Simulation summary

Ge(100)-(2×1), with one H on each dimer atom, etch step (*Ge)2(*GeH)GeH + HF(g) → (*Ge)2(*GeH)GeF + H2(g) (HF replacing H), 1.28 nm² cell by transition-state theory on HSE06-D3(BJ)//r2SCAN+rVV10 with a ωB97M-V cluster correction (remark: r2SCAN+rVV10 missed its lab check on barriers) -> log10 of the elementary-step rate per free surface site in s⁻¹ from the gas at p = 1 Torr and T = 25 °C -19.8, log10 of the elementary-step rate per free surface site in s⁻¹ from the gas at p = 1 Torr and T = 250 °C -9.7, log10 of the elementary-step rate per free surface site in s⁻¹ from the gas at p = 1 Torr and T = 600 °C -4.2, log₁₀ of the surface reaction rate constant k (s⁻¹) from the adsorbed state at 25 °C -13.5, log₁₀ of the surface reaction rate constant k (s⁻¹) from the adsorbed state at 250 °C -2.4
Si(100)-(2×1), with one Cl on each dimer atom, etch step (*Si)2(*SiCl)Si• + COF2(g) → (*Si)2(*SiCl)SiF + COF(g) (the dangling bond taking F from COF2), 1.18 nm² cell by transition-state theory on RPBE//r2SCAN+rVV10 (remark: r2SCAN+rVV10 missed its lab check on barriers; semilocal DFT tends to lower or remove radicals' barriers) -> log10 of the elementary-step rate per free surface site in s⁻¹ from the gas at p = 1 Torr and T = 25 °C -15.3, log10 of the elementary-step rate per free surface site in s⁻¹ from the gas at p = 1 Torr and T = 250 °C -7.4, log10 of the elementary-step rate per free surface site in s⁻¹ from the gas at p = 1 Torr and T = 600 °C -2.9
2×1-reconstructed Si₀.₅Ge₀.₅(100) surface, one F per dimer atom, etch step F2(g) → F (on a further Ge) + F (on a further Si), with the surface's Si-Ge and Ge-F parted (the first reaction of F2 near the Si-Si back bond of (*Si)SiF3; once the site has reacted with 2 F2), at a site where one Si atom starts bonded to Si at 2.34, Si at 2.36, Si at 2.38, Ge at 2.40 Å, 1.22 nm² cell by transition-state theory on rev-vdW-DF2//r2SCAN+rVV10 (remark: r2SCAN+rVV10 missed its lab check on barriers; another bond may react more easily; one random arrangement of the alloy; the saddle may be that of another motion) -> log10 of the gas-surface reaction rate per open site in s⁻¹ at 1 Torr and 25 °C, gas phase as the initial state 3.8, log10 of the gas-surface reaction rate per open site in s⁻¹ at 1 Torr and 250 °C, gas phase as the initial state 3.6, log10 of the gas-surface reaction rate per open site in s⁻¹ at 1 Torr and 600 °C, gas phase as the initial state 3.6, log10 k (k in s⁻¹) at 25 °C, starting from the adsorbed state 11.6
(0001) surface of β-Si₃N₄ terminated by NH₂ (6.0 nm⁻²) and NH (6.0 nm⁻²), etch step (*N)2SnF2 + HCl(g) → (*N)SnClF2 + *NH (HCl breaking the Sn-N back bond; once the site has reacted with 1 HF; Sn in place of the reacting Si atom; the site also has a dative bond to *NH2), 1.50 nm² cell by transition-state theory on r2SCAN+rVV10 (remark: this method missed its lab check on barriers; a higher saddle may lie on the way) -> log10 of the elementary-step rate per free surface site in s⁻¹ from the gas at p = 1 Torr and T = 250 °C -16.7, log10 of the elementary-step rate per free surface site in s⁻¹ from the gas at p = 1 Torr and T = 600 °C -9.2
α-cristobalite SiO2(101) with 4.9 Si-H per nm², etch step (*O)3SiH + HCl(g) → (*O)3SiCl + H2(g) (HCl replacing H), 1.63 nm² cell by transition-state theory on rev-vdW-DF2//r2SCAN+rVV10 (remark: r2SCAN+rVV10 missed its lab check on barriers) -> log10 of the elementary-step rate per free surface site in s⁻¹ from the gas at p = 1 Torr and T = 25 °C -21.9, log10 of the elementary-step rate per free surface site in s⁻¹ from the gas at p = 1 Torr and T = 250 °C -11.4, log10 of the elementary-step rate per free surface site in s⁻¹ from the gas at p = 1 Torr and T = 600 °C -5.6, log₁₀ of the surface reaction rate constant k (s⁻¹) from the adsorbed state at 25 °C -16.2, log₁₀ of the surface reaction rate constant k (s⁻¹) from the adsorbed state at 250 °C -4.2
otherwise H-covered Si(001)-2×1, with one C atom in the nearest like top site that isn't bonded to the site, reaction Si2H6(g) → SiH3* + SiH3* (dissociative adsorption) at the two atoms of one dimer (bare Si and bare Si), 2.36 nm² cell by transition-state theory on RPBE//r2SCAN+rVV10 (remark: r2SCAN+rVV10 missed its lab check on barriers) -> common logarithm of the barrier-crossing frequency per free site, in s⁻¹, from the gas at 1 Torr and 400 °C -5.2, common logarithm of the barrier-crossing frequency per free site, in s⁻¹, from the gas at 1 Torr and 600 °C -3.6, common logarithm of the barrier-crossing frequency per free site, in s⁻¹, from the gas at 1 Torr and 800 °C -2.5, common logarithm of the barrier-crossing frequency per free site, in s⁻¹, from the gas at 1 Torr and 1000 °C -1.8
clean α-Al₂O₃(0001) surface, etch step CH3Cl(g) → CH3 (on 1 O) + Cl (on 1 Al) (CH3Cl breaking its C-Cl bond), 1.37 nm² cell by transition-state theory on RPBE//r2SCAN+rVV10 (remark: not checked against measurements) -> log10 of the gas-surface reaction rate per open site in s⁻¹ at 1 Torr and 250 °C, gas phase as the initial state -8.2, log10 of the gas-surface reaction rate per open site in s⁻¹ at 1 Torr and 600 °C, gas phase as the initial state -4.2, log10 k (k in s⁻¹) at 25 °C, starting from the adsorbed state -9.1, log10 k (k in s⁻¹) at 250 °C, starting from the adsorbed state -0.1, log10 k (k in s⁻¹) at 600 °C, starting from the adsorbed state 4.7